First-principles data

compound; symmetry; system; functional; remark; result
Mg2NbN3; C2/c; C on N's site, site 8f at 0.16 0.43 0.07, in the growth that favours it most; r2SCAN with HSE06 band edges; further charges may be stable; "formation energy (charge 0, Fermi level at VBM) 2.30 eV; formation energy (charge -1, Fermi level at VBM) 2.88 eV"
chalcopyrite cadmium germanium diarsenide; -; promethium at the cadmium position (Pm(Cd)), growth conditions most conducive to defect formation; r2SCAN+rVV10 with HSE06 band edges; -; "formation energy (charge +1, Fermi level at VBM) 1.66 eV; formation energy (charge 0, Fermi level at VBM) 2.18 eV"
BaLa2In2O7; P42/mnm; F on O's site, site 8j at 0.31 0.31 0.29, in the growth that favours it most; r2SCAN with HSE06 band edges; -; "formation energy (charge +1, Fermi level at VBM) -1.96 eV; formation energy (charge 0, Fermi level at VBM) 1.99 eV; formation energy (charge -1, Fermi level at VBM) 4.69 eV"
β-tricalcium dinitride; -; lanthanum at the calcium position (La(Ca)), growth conditions most conducive to defect formation; r2SCAN with HSE06 band edges; further charges may be stable; "formation energy (charge +1, Fermi level at VBM) -1.15 eV; formation energy (charge 0, Fermi level at VBM) 0.54 eV"